Computed values

ωB97M-V//ωB97X-D3(BJ) predicts that gaseous WO2I2 (name: diiododioxotungsten) has a W 5d share of the extra electron's orbital in the relaxed anion of 59 %, a I 5p share of the extra electron's orbital in the relaxed anion of 22 %, a O 2p share of the extra electron's orbital in the relaxed anion of 11 %, a share of the extra electron's orbital in the relaxed anion that lies outside the free atoms' occupied shells of 5 % and a root-mean-square radius of the extra electron's orbital in the relaxed anion of 1.9 Å.
ωB97M-V//ωB97X-D3(BJ) gives gaseous WF5(NHMe) (name: pentafluoro(methylamido)tungsten) a W 5d share of the extra electron's orbital in the relaxed anion of 70 %, a F 2p share of the extra electron's orbital in the relaxed anion of 21 %, a share of the extra electron's orbital in the relaxed anion that lies outside the free atoms' occupied shells of 6 % and a root-mean-square radius of the extra electron's orbital in the relaxed anion of 1.4 Å.
ωB97M-V//ωB97X-D3(BJ) gives gaseous WF5(SMe) (name: pentafluoro(methanethiolato)tungsten) a W 5d share of the extra electron's orbital in the relaxed anion of 68 %, a F 2p share of the extra electron's orbital in the relaxed anion of 22 %, a share of the extra electron's orbital in the relaxed anion that lies outside the free atoms' occupied shells of 6 % and a root-mean-square radius of the extra electron's orbital in the relaxed anion of 1.5 Å.
ωB97M-V//ωB97X-D3(BJ) predicts that gaseous WO(NH2)2 (name: diamidooxotungsten) has a W 5d share of the extra electron's orbital in the relaxed anion of 57 %, a W 6s share of the extra electron's orbital in the relaxed anion of 37 % and a root-mean-square radius of the extra electron's orbital in the relaxed anion of 1.9 Å.
ωB97M-V//ωB97X-D3(BJ) gives gaseous WFCl5 (name: pentachlorofluorotungsten) a W 5d share of the extra electron's orbital in the relaxed anion of 61 %, a Cl 3p share of the extra electron's orbital in the relaxed anion of 35 % and a root-mean-square radius of the extra electron's orbital in the relaxed anion of 1.8 Å.
ωB97M-V//ωB97X-D3(BJ) gives gaseous WCl5(NCO) (name: pentachloro(isocyanato)tungsten) a W 5d share of the extra electron's orbital in the relaxed anion of 62 %, a Cl 3p share of the extra electron's orbital in the relaxed anion of 34 % and a root-mean-square radius of the extra electron's orbital in the relaxed anion of 1.8 Å.
ωB97M-V//ωB97X-D3(BJ) gives gaseous WOCl3 (name: trichlorooxotungsten) a W 5d share of the extra electron's orbital in the relaxed anion of 64 %, a Cl 3p share of the extra electron's orbital in the relaxed anion of 20 %, a O 2p share of the extra electron's orbital in the relaxed anion of 6 %, a W 6s share of the extra electron's orbital in the relaxed anion of 6 %, a share of the extra electron's orbital in the relaxed anion that lies outside the free atoms' occupied shells of 4 % and a root-mean-square radius of the extra electron's orbital in the relaxed anion of 1.7 Å.
ωB97M-V//ωB97X-D3(BJ) gives gaseous W(O)H2 (name: dihydridooxotungsten) (remark: a ground state's spin is unsure) a W 5d share of the extra electron's orbital in the relaxed anion of 69 %, a W 6s share of the extra electron's orbital in the relaxed anion of 27 %, a share of the extra electron's orbital in the relaxed anion that lies outside the free atoms' occupied shells of 4 % and a root-mean-square radius of the extra electron's orbital in the relaxed anion of 1.7 Å.
ωB97M-V//ωB97X-D3(BJ) predicts that gaseous WH3 (name: tungsten trihydride) has a W 5d share of the extra electron's orbital in the relaxed anion of 70 %, a H 1s share of the extra electron's orbital in the relaxed anion of 20 %, a share of the extra electron's orbital in the relaxed anion that lies outside the free atoms' occupied shells of 6 % and a root-mean-square radius of the extra electron's orbital in the relaxed anion of 1.7 Å.
ωB97M-V//ωB97X-D3(BJ) predicts that gaseous WF6 (name: tungsten hexafluoride) has a W 5d share of the extra electron's orbital in the relaxed anion of 65 %, a F 2p share of the extra electron's orbital in the relaxed anion of 28 %, a share of the extra electron's orbital in the relaxed anion that lies outside the free atoms' occupied shells of 7 % and a root-mean-square radius of the extra electron's orbital in the relaxed anion of 1.3 Å.
ωB97M-V//ωB97X-D3(BJ) predicts that gaseous WEtCl5 (name: pentachloro(ethyl)tungsten) has a W 5d share of the extra electron's orbital in the relaxed anion of 66 %, a Cl 3p share of the extra electron's orbital in the relaxed anion of 30 % and a root-mean-square radius of the extra electron's orbital in the relaxed anion of 1.8 Å.
ωB97M-V//ωB97X-D3(BJ) predicts that gaseous WF(OH) (name: fluoro(hydroxo)tungsten) has a W 5d share of the extra electron's orbital in the relaxed anion of 84 %, a F 2p share of the extra electron's orbital in the relaxed anion of 7 % and a root-mean-square radius of the extra electron's orbital in the relaxed anion of 1.3 Å.
ωB97M-V//ωB97X-D3(BJ) gives gaseous WCl2(NH2) (name: amidodichlorotungsten) (remark: a ground state's spin is unsure) a W 5d share of the extra electron's orbital in the relaxed anion of 58 %, a W 6s share of the extra electron's orbital in the relaxed anion of 35 %, a share of the extra electron's orbital in the relaxed anion that lies outside the free atoms' occupied shells of 5 % and a root-mean-square radius of the extra electron's orbital in the relaxed anion of 2.0 Å.
ωB97M-V//ωB97X-D3(BJ) gives gaseous WF3Cl3 (name: trichlorotrifluorotungsten) a W 5d share of the extra electron's orbital in the relaxed anion of 62 %, a Cl 3p share of the extra electron's orbital in the relaxed anion of 27 %, a F 2p share of the extra electron's orbital in the relaxed anion of 7 %, a share of the extra electron's orbital in the relaxed anion that lies outside the free atoms' occupied shells of 4 % and a root-mean-square radius of the extra electron's orbital in the relaxed anion of 1.7 Å.
ωB97M-V//ωB97X-D3(BJ) predicts that gaseous WMe5 (name: pentamethyltungsten) has a W 5d share of the extra electron's orbital in the relaxed anion of 88 %, a H 1s share of the extra electron's orbital in the relaxed anion of 9 % and a root-mean-square radius of the extra electron's orbital in the relaxed anion of 1.5 Å.
ωB97M-V//ωB97X-D3(BJ) gives gaseous WBr2 (name: tungsten dibromide) (remark: a ground state's spin is unsure) a W 5d share of the extra electron's orbital in the relaxed anion of 78 %, a Br 4p share of the extra electron's orbital in the relaxed anion of 20 % and a root-mean-square radius of the extra electron's orbital in the relaxed anion of 1.7 Å.
ωB97M-V//ωB97X-D3(BJ) gives gaseous WPhF5 (name: pentafluoro(phenyl)tungsten) a W 5d share of the extra electron's orbital in the relaxed anion of 70 %, a F 2p share of the extra electron's orbital in the relaxed anion of 22 %, a share of the extra electron's orbital in the relaxed anion that lies outside the free atoms' occupied shells of 5 % and a root-mean-square radius of the extra electron's orbital in the relaxed anion of 1.4 Å.
ωB97M-V//ωB97X-D3(BJ) gives gaseous WCpH2 (name: (cyclopentadienyl)dihydridotungsten) a W 5d share of the extra electron's orbital in the relaxed anion of 67 %, a C 2p share of the extra electron's orbital in the relaxed anion of 18 %, a W 6s share of the extra electron's orbital in the relaxed anion of 11 % and a root-mean-square radius of the extra electron's orbital in the relaxed anion of 1.8 Å.